Calculated properties

PBEsol run on Ga4PN3 (space group P-43m, No. 215), biaxial ε_∥ = -1%, (111) plane finished: strain energy per atom = 2.808 meV/atom, ⟨σ_∥⟩ (tension positive) = -3.370 GPa
PBE run on HfZr2O6 (space group C2, No. 5), under uniaxial strain of +1.2% in the [100] direction finished: strain energy per atom = 0.450 meV/atom, uniaxial normal stress (compression negative) = 0.496 GPa
LDA run on RbZn4As3 (space group P4/mmm, No. 123), biaxial ε_∥ = +1.5%, (001) plane finished: strain energy per atom = 2.387 meV/atom, ⟨σ_∥⟩ (tension positive) = 1.349 GPa
r²SCAN run on α-AlPO4, biaxial ε_∥ = -1.6%, (11-20) plane finished: strain energy per atom = 2.423 meV/atom, ⟨σ_∥⟩ (tension positive) = -1.454 GPa
GFN1-xTB (tight binding) run on ordered W0.75Mo0.25S2 (space group P-6m2, No. 187), -4.5% (0001) biaxial strain, out-of-plane dimension fixed finished: strain energy per atom = 54.90 meV/atom, ⟨σ_∥⟩ (tension positive) = -12.57 GPa
PET-OMat-S (machine-learned potential) run on AuCuSn2 (space group P-3m1, No. 164), +3% (0001) biaxial strain, out-of-plane dimension fixed finished: strain energy per atom = 17.82 meV/atom, ⟨σ_∥⟩ (tension positive) = 4.115 GPa
RPBE run on ordered Hf0.75Zr0.25O2 (space group P-4m2, No. 115), biaxial ε_∥ = +2.4%, (001) plane finished: strain energy per atom = 20.99 meV/atom, ⟨σ_∥⟩ (tension positive) = 11.66 GPa
r²SCAN+rVV10 run on ordered W0.5Mo0.5SSe (space group P3m1, No. 156), +1.5% (0001) biaxial strain, out-of-plane dimension fixed (remark: doubtful: it includes the strain energy of another functional's geometry) finished: strain energy per atom = -1.580 meV/atom
PET-OMAD-S (machine-learned potential) run on SrPbTi2O6 (space group I-42m, No. 121), biaxial ε_∥ = +0.5%, (001) plane finished: strain energy per atom = 0.433 meV/atom, ⟨σ_∥⟩ (tension positive) = 1.299 GPa
r²SCAN+D3(BJ) run on ordered SnS1.75Se0.25 (space group P3m1, No. 156), biaxial ε_∥ = +2.4%, (0001) plane (remark: doubtful: it includes the strain energy of another functional's geometry) finished: strain energy per atom = 15.43 meV/atom
PET-OMAD-S (machine-learned potential) run on YTiZr2 (space group P3m1, No. 156), biaxial ε_∥ = -0.5%, (0001) plane finished: strain energy per atom = 0.503 meV/atom, ⟨σ_∥⟩ (tension positive) = -0.718 GPa
MACE-MPA-0 (machine-learned potential) run on CrNbN2 (space group P4/mmm), +1.6% uniaxial strain along [001], other dimensions held finished: strain energy per atom = 3.250 meV/atom, uniaxial normal stress (compression negative) = 6.186 GPa